DFT results

calcium tin telluride (CaSn3Te4) (Cmmm, No. 65) by r²SCAN+rVV10 → elastic constant C11 82.7 GPa, elastic constant C12 6.9 GPa, elastic constant C13 47.3 GPa, elastic constant C22 122 GPa, elastic constant C23 6.9 GPa, elastic constant C33 80.8 GPa
C16H10BrNO2 (P-1) by r²SCAN+rVV10 → elastic constant C44 2.9 GPa, elastic constant C55 4.3 GPa, elastic constant C66 8.4 GPa, elastic constant C14 -2.1 GPa, elastic constant C15 -2.3 GPa, elastic constant C16 3.0 GPa
Sc-Pd-Au compound Sc3Pd2Au2 (C2/m, No. 12) by r2SCAN meta-GGA → elastic constant C46 3.4 GPa
chromium hafnium selenide (CrHfSe4) (P2/m, No. 10) by r²SCAN+rVV10 → elastic constant C46 -4.7 GPa
Ba2Pd5Au5 (Pmmm) by r2SCAN meta-GGA → elastic constant C11 218 GPa, elastic constant C12 78.6 GPa, elastic constant C13 73.8 GPa, elastic constant C22 146 GPa, elastic constant C23 70.1 GPa, elastic constant C33 152 GPa
silver niobium oxide (Ag2Nb4O11) (Cc, No. 9) by r2SCAN meta-GGA → elastic constant C46 6.6 GPa
β-ZnMoO4 by r2SCAN meta-GGA → elastic constant C44 40.1 GPa, elastic constant C55 69.4 GPa, elastic constant C66 13.0 GPa, elastic constant C15 14.5 GPa, elastic constant C25 12.2 GPa, elastic constant C35 6.9 GPa
Ba2CuZn2P3 (P63/mmc) by r2SCAN meta-GGA → elastic constant C11 124 GPa, elastic constant C12 30.7 GPa, elastic constant C13 35.2 GPa, elastic constant C33 129 GPa, elastic constant C44 37.6 GPa
BaNiScS3 (P-1) by r2SCAN meta-GGA → elastic constant C11 127 GPa, elastic constant C12 41.1 GPa, elastic constant C13 30.4 GPa, elastic constant C22 92.5 GPa, elastic constant C23 42.2 GPa, elastic constant C33 112 GPa
HfTiB3 (Cmcm) by r2SCAN meta-GGA → elastic constant C44 237 GPa, elastic constant C55 261 GPa, elastic constant C66 226 GPa
manganese palladium indium antimonide (Mn2Pd4InSb) (R-3m, No. 166) by r2SCAN meta-GGA → elastic constant C11 205 GPa, elastic constant C12 111 GPa, elastic constant C13 90.4 GPa, elastic constant C33 224 GPa, elastic constant C44 26.4 GPa, elastic constant C14 -27.6 GPa
lanthanum palladium aluminum silicide (LaPd2Al4Si) (P4/nmm, No. 129) by r2SCAN meta-GGA → elastic constant C11 165 GPa, elastic constant C12 82.7 GPa, elastic constant C13 76.3 GPa, elastic constant C33 188 GPa, elastic constant C44 60.5 GPa, elastic constant C66 59.7 GPa
La6O8Se (R-3, No. 148) by r2SCAN meta-GGA → elastic constant C11 145 GPa, elastic constant C12 51.1 GPa, elastic constant C13 22.9 GPa, elastic constant C33 71.0 GPa, elastic constant C44 45.7 GPa, elastic constant C14 4.4 GPa
La-Y-Au compound LaYAu3 (Cmcm, No. 63) by r2SCAN meta-GGA → elastic constant C44 17.2 GPa, elastic constant C55 30.4 GPa, elastic constant C66 12.2 GPa
Dy5Pd2In4 (Pbam) by r2SCAN meta-GGA → elastic constant C44 42.2 GPa, elastic constant C55 51.2 GPa, elastic constant C66 40.7 GPa
Sr-Mg-Ag-Ga compound SrMgAgGa2 (Imm2, No. 44) by r2SCAN meta-GGA → elastic constant C11 98.5 GPa, elastic constant C12 22.4 GPa, elastic constant C13 35.9 GPa, elastic constant C22 93.1 GPa, elastic constant C23 44.7 GPa, elastic constant C33 83.6 GPa